Calculated properties

1. WSi7Se8S7F (space group P1): r2SCAN+rVV10 atomic volume 24 Å³/atom